We ran RPBE on r2SCAN geometries on solute Sn atoms in trimolybdenum silicide (Mo$_3$Si) (No. 223) (Δμ$_i$ ≤ 0 and vacancy E$_f$ ≥ 0 as the only bounds on the rich limits, no limits from other compounds) (remark: the same calculation in r2SCAN missed its lab check; this route is in doubt) and found that its activation energy for Mo-vacancy-mediated diffusion at equilibrium under Mo-rich conditions, referenced to the most stable site is 6.36 eV and its equilibrium E$_a$ for Mo-vacancy-assisted diffusion from the ground-state site, Si-rich is 4.32 eV. When intergranular diffusion of Zn along the Σ5 (210)[001] symmetrical tilt boundary in fcc Ir is calculated with RPBE (remark: the same calculation in r2SCAN missed its lab check), the Q ∥ [001] (incl. any defect formation) is 2.36 eV, the Q ∥ [1$\bar{2}$0] (incl. any defect formation) is 2.72 eV, the activation energy difference relative to bulk diffusion, along the easiest direction is -1.52 eV and the activation energy in the easiest direction minus the bulk value, plus the segregation energy is -1.83 eV. We ran rev-vdW-DF2 on an ordered monolayer of the phosphonic acid C11H25O3P (R-PO(OH)2 → RPO3H* + H*, R = undecyl, H* on a surface anion) on clean rutile SnO$_2$ (110) surface (packing density 2.33 molecules/nm², 1 per supercell) (remark: this kind of calculation missed its lab check; sensitive to the slab's thickness; such changes were mostly too negative; protons moved, so the layer isn't quite the equation's product) and found that its coating-induced vacuum level shift without band bending is -1.21 eV. When Pd$_{\mathrm{Ga}}$ in beta-gallium(III) oxide (No. 12) (q = +1, 6-fold coordinated Ga site, host Ga–O bond lengths 1.94–2.07 Å) is calculated with r²SCAN (remark: such values missed their lab check), the initial-state O 1s BE shift vs. pristine bulk (one atom at 2.0 Å from the defect center, lower-valued of 2 distinct environments there) is 0.88 eV, the oxygen 1s initial-state chemical shift in binding energy, referenced to the perfect lattice and averaged over the 5 atoms in the higher-valued of 2 distinct sets lying 2.0 Å from the centre of the defect is 1.14 eV and the initial-state O 1s core-level binding energy shift relative to the pristine crystal for an atom 3.4 Å from the defect center is 0.42 eV. We ran G0W0@r2SCAN + r2SCAN relaxation energies on Br on F's site in orthorhombic YF3 (Pnma) (on the 4c site with 3 Y + 8 F neighbours at a mean 2.63 Å) (remark: the host's gap may be too narrow; not converged with the cell's size; not checked against measurements) and found that its ε(+2/+1) − E$_v$ is 3.12 eV and its ε(+1/0) − E$_v$ is 3.58 eV. We ran harmonic transition-state theory on rev-vdW-DF2 on the decomposition of surface-bound CCCHO to surface-bound CHCC and oxygen adatom on Rh(100) (remark: this method missed its lab check on barriers) and found that its log10(k$_f$/s⁻¹) at 200 °C is 0.2, its log10(k$_f$/s⁻¹) at 300 °C is 2.5, its log10(k$_f$/s⁻¹) at 400 °C is 4.1 and its log10 of the reverse rate constant in s⁻¹ at 300 °C, per site at unit coverages is 5.2. When Cl on O's site next to interstitial H in monoclinic ZrO2 (P21/c) (charge -1, spin 1/2, on the O site with 3 Zr at a mean 2.09 Å, about C1 symmetry, nucleus: Zr with 6 O at 2.04 to 2.38 Å, 1 H at 2.11 Å and 1 Cl at 2.73 Å, 3.56 Å from the atom with the most spin) is calculated with HSE (remark: not checked against measurements), the quadrupolar coupling constant of ⁹¹Zr is -38.9 MHz and the EFG asymmetry (V$_{xx}$ − V$_{yy}$)/V$_{zz}$ is 0.38. We ran HISS on F_O in amorphous In-Ga-Zn-O (In:Ga:Zn = 5:1:6) (originally fourfold-coordinated O site, 1.99 Å to Zn, 2.05 Å to In, 2.12 Å to Zn, 2.31 Å to In) (remark: a learned potential made the glass; not checked against measurements; one site in one model) and found that its Fermi level, counted upwards from the conduction band minimum, at which the ion takes two electrons and parts into a neutral O vacancy and a distant ion (charge +1) is 0.39 eV. When an antiparallel bilayer of boron phosphide sliding from Ab Ba to Ab Cb stacking (stacking listed bottom to top, anions in uppercase) is calculated with LDA (remark: not checked against measurements; the LDA lacks long-range dispersion), the interlayer binding energy (in Ab Cb stacking) is 11.37 meV/Å². When C$_{\mathrm{O}}$ in B1 magnesium oxide (total spin moment of 1 μB in the +3 charge state and 2 μB in the +2 charge state, with a metastable structure in the +2 charge state) is calculated with HISS (remark: it has rearranged away from the named sites; one charge is never the lowest (negative U)), the mass-weighted displacement ΔQ between charge states +3 and +2 is 3.04 amu^½ Å and the max. atomic displacement, +3/+2 is 0.44 angstrom. When the tin silicate model compound SiF$_3$-OSn(OH)$_3$ undergoing Si–O rupture through acidic hydrolysis with H$_3$O⁺ in aqueous medium (with 3 extra explicit water molecules and 1 M etchant, via an associative route) is calculated with r2SCAN-D4/SMD//B3LYP-D4 (remark: this method missed its lab check; a structure keeps a stray imaginary mode; includes the metal's uptake of water; the metal may hold too few waters; forms with a further bridge, which can be much lower, were left out), the ΔG(TS2, 2 H transfers) vs. separated reactants at 25 °C is -4.1 kJ mol⁻¹. We ran HSE on W$_{\mathrm{Ga}}$ in cubic gallium phosphide (charge +1, spin 1, about Td symmetry, nucleus: Ga with 4 P at 2.35 to 2.40 Å, 3.89 Å from the atom with the most spin, mean of 12 alike) (remark: the isotropic part lacks core polarization) and found that its A$_{iso}$(⁶⁹Ga) is 56.7 MHz and its b(⁶⁹Ga) (axial hf term, A∥ = a + 2b) is 3.75 MHz.